First-principles data

crystal & method & O a-axis RMS displacement at 298 K [Å] & b-axis RMS displacement of O at 298 K [Å] & √⟨u_c²⟩ of O at 298 K [Å] \\
\hline
orthorhombic SrTcO$_{3}$ & r2SCAN & 0.088 & 0.086 & 0.084 \\